First-principles data

Task: estimate the HISS result for V_O + H near the interface of a-SiO2 on a-InGaZnO4 (model 2) (0.5 Å into the amorphous InGaZnO4 from interface 2) (remark: one site in one model; the defect moves or rebonds away from this site; a lower structure may be missing; not checked against measurements).
Answer: binding energy (positive if bound) relative to a free H atom (Fermi level at the CBM of amorphous InGaZnO4) 2.72 eV

Q: What does LAK give for TiRuSi [Ima2, No. 46] (r2SCAN structure, axes c < a < b)?
A: The ballistic conductance per area (across the (111) plane) is 0.230 ×10¹⁵ S/m².

Task: estimate the r2SCAN+rVV10 result for polar orthorhombic (Pca21) HfO2 with Al on 12.5% of the cation sites and compensating vacancies on 3.12% of the O sites (stress-free, one quasi-random Hf28Al4O62 cell) (remark: a more distorted form of the stress-free polar phase is lower).
Answer: density 9.647 g/cm³ and effective polar phonon frequency 284 cm-1

Q: What does LAK on r2SCAN geometries give for an H atom (of a hydroxyl; nearest O at 0.974 and 2.29 Å; its O has In at 2.24 Å (which has 6 O), In at 2.28 Å (6 O), In at 2.36 Å (6 O)) at interstitial H (charge +1; as a hydroxyl; nearest metals In at 2.5 Å, In at 2.6 Å, In at 2.7 Å, In at 2.9 Å and In at 3.1 Å) in amorphous In-Ga-Zn oxide (In:Ga:Zn = 10:1:1) (remark: such values missed their lab check, which had only other elements; a learned potential made the glass; includes a lasting rearrangement of the glass)?
A: The quadrupole coupling C_Q of ²H is 0.277 MHz and the field-gradient asymmetry η is 0.04.